{"compound": "Fe₂LaSi", "space_group": "R3m", "method": "r²SCAN", "near-Fermi-level density of states (DOS, window half-width ≈ 0.4 eV) [states/eV per atom]": 0.721, "spin polarization near the Fermi level [%]": -30.70, "largest atomic spin magnetic moment [μB]": 2.527}
{"compound": "Fe", "space_group": "P6/mmm", "method": "r²SCAN", "remark": "doubtful: it relaxed to a cell whose proportions differ from the given one's by over 8%", "near-Fermi-level density of states (DOS, window half-width ≈ 0.2 eV) [states/eV per atom]": 0.666, "average Fermi velocity [10⁵ m/s]": 4.471, "spin polarization near the Fermi level [%]": -60.96, "largest atomic spin magnetic moment [μB]": 2.896, "measured": "Fe (γ (fcc)): ordered moment = 0.7 μB (for Fe, precipitates in fcc copper, 1.5-4.6 K, neutron diffraction)"}
{"compound": "NaHF₂", "space_group": "R3̄m", "system": "lead incorporated on the sodium sublattice, 1/8 substitution", "method": "mBJ", "cell spin magnetic moment [μB]": 1, "largest atomic spin magnetic moment [μB]": 0.374}
{"compound": "Mn₄PtPd₂Co₂", "space_group": "C2/m", "method": "PBEsol", "remark": "doubtful", "mean nearest-neighbour distance [angstrom]": 2.464}
{"compound": "HgCd₅S₃Se₃", "space_group": "Cm", "system": "zinc incorporated on the cadmium sublattice (site 1 of 5), 1/15 substitution", "method": "evGW0@PBEsol", "computed largest gap near EF [eV]": 1.072, "computed energy separation between the highest filled and lowest empty states [eV]": 1.072}
{"compound": "ordered Ca₂Zn₀.₇₅Cd₀.₂₅Si", "space_group": "Pm3̄m", "method": "PBEsol", "E_mix (ref. Ca₂ZnSi and Ca₂CdSi, both Fm3̄m) [meV/atom]": 0.828}
{"compound": "BeZnSn2As4", "space_group": "I-42m", "method": "PET-MAD-S 1.6 (machine-learned potential)", "Voigt–Reuss–Hill shear modulus [GPa]": 36.59, "VRH Young's modulus [GPa]": 91.38, "elastic constant C11 [GPa]": 95.25, "elastic constant C12 [GPa]": 44.30, "elastic constant C13 [GPa]": 43.51, "elastic constant C33 [GPa]": 92.53}
{"compound": "(100)-oriented alpha-V₂O₅ surface", "space_group": "Pmmn", "system": "d_slab = 3.5 Å", "method": "PBEsol", "computed band gap [eV]": 2.44, "measured": "bulk V2O5 (Pmmn): band gap = 2.3 eV"}
{"compound": "Ba2NH", "space_group": "P-3m1", "system": "(11-20) surface, 3.9 Å film", "method": "WC", "remark": "doubtful: it includes the strain energy of another functional's geometry", "surface energy per unit area [J/m2]": 0.35}
{"compound": "Al₄Cu₃Ru", "space_group": "P4/mmm", "system": "indium incorporated on the aluminum sublattice, 1/16 substitution", "method": "r²SCAN", "lattice constant a [angstrom]": 4.190, "lattice parameter c [angstrom]": 6.021, "⟨d⟩ from the doped site to its 8 NNs [angstrom]": 2.672, "relative change in volume per atom [%]": 1.849}
{"compound": "(101̄0)-oriented Bi₂BaLi₄ surface", "space_group": "R3̄m", "system": "d_slab = 5.6 Å", "method": "r²SCAN", "remark": "doubtful: the cells may differ in a second way, such as a distortion that only some of them made, so their differences needn't come from the stated change", "vertical distance between the film's topmost and bottommost nuclei [angstrom]": 7.824}
{"compound": "Sn₃CuAu", "space_group": "P1̄", "system": "neutral tin vacancy (5-fold site), 30 atoms per supercell, pure elements as reference", "method": "PBEsol", "remark": "doubtful", "formation enthalpy [eV]": 0.78}
{"compound": "Rh₃W", "space_group": "P6₃/mmc", "system": "gallium incorporated on the tungsten sublattice, Ga doping level: 25%", "method": "PBEsol", "near-Fermi-level density of states (DOS, window half-width ≈ 0.4 eV) [states/eV per atom]": 0.754}
{"compound": "Mg4La2PtAg", "space_group": "Amm2", "system": "(010) surface, 4.4 Å film", "method": "HSE06", "near-Fermi-level density of states (DOS, window half-width ≈ 0.2 eV) [states/eV per atom]": 0.620}
{"compound": "ordered Si₀.₅Sn₀.₃₇₅Ge₀.₁₂₅", "space_group": "P4̄3m", "method": "LDA", "νH": 0.228, "Vickers hardness (empirical model) [GPa]": 7.016}
{"compound": "MoZrN₂", "space_group": "P6̄m2", "system": "neutral molybdenum interstitial, simulation box of 32 atoms", "method": "MS-B86bl", "near-Fermi-level density of states (DOS, window half-width ≈ 0.4 eV) [states/eV per atom]": 0.434}